Calculations on PbGe3STe3 [Pm] with GLLB-SC yield a hole mass (harmonic mean over directions) of 0.789 m_e.
Calculations on ordered Sr<sub>1.5</sub>Ca<sub>0.5</sub>ZnN<sub>2</sub> [Amm2, No. 38] with DFT (PBEsol) (remark: doubtful) yield a mean electronic relative permittivity of 6.493 and a long-wavelength refractive index (mean over directions) of 2.548.
Calculations on damiaoite (PtIn<sub>2</sub>) with DFT (PBEsol) yield a density of states within about 0.2 eV of the Fermi level of 0.376 states/eV per atom and a mean Fermi velocity of 11.41 10⁵ m/s.
Calculations on the (101) surface of epsilon-TiH2 [I4/mmm] (12.7 Å film) with DFT (PBE) yield a surface energy of 1.28 J/m².
With r2SCAN meta-GGA, we obtain for tin replacing niobium (Sn<sub>Nb</sub>) in Hf<sub>5</sub>NbC<sub>6</sub> [P-3m1, No. 164] (on 1 of 4 sublattice sites) a lattice constant a of 3.271 Å, a lattice constant c of 16.01 Å, a mean distance from the doped site to its 6 nearest neighbours of 2.326 Å and a change in volume per atom of 0.776 %.
With r²SCAN+D3(BJ), we obtain for the ordered Cd<sub>0.6</sub>Zn<sub>0.4</sub>S<sub>0.6</sub>Se<sub>0.4</sub> (11-20) surface [R3m, No. 160] (8.1 Å thick) an electron affinity of 3.98 eV.
With r²SCAN+rVV10, we obtain for a slab model of the (100) surface of YScN<sub>2</sub> (~8 Å thick ({110} of the parent cubic lattice)) an ionization potential of 2.88 eV.
Calculations on the AlBN<sub>2</sub> (11-20) surface [R3m, No. 160] (5.7 Å thick) with DFT (PBE) yield a surface energy of 0.20 J/m².
With DFT (PBE), we obtain for a neutral vacancy on the tantalum sublattice (V<sub>Ta</sub>) in ZrTa<sub>2</sub>Si<sub>6</sub> [C222, No. 21] (vs. pure elements, 36 atoms/cell) a defect formation energy of 3.96 eV.
Calculations on a neutral vacancy on the tungsten sublattice (V<sub>W</sub>) in TaW<sub>2</sub>C<sub>3</sub> [P-6m2, No. 187] (vs. pure elements, 24 atoms/cell) with revTPSS (remark: doubtful: it includes the strain energy of another functional's geometry) yield a defect formation energy of 6.52 eV.
With PBE+D3(BJ), we obtain for Hg2SiO4 [Fddd] a computed widest gap near the Fermi level of 1.238 eV and a computed gap between filled and empty levels of 1.238 eV.
Calculations on the O'3-sodium nickel oxide (100) surface [C2/m, No. 12] (5.0 Å thick) with optB88-vdW (remark: doubtful: it includes the strain energy of another functional's geometry) yield a surface energy of 1.11 J/m².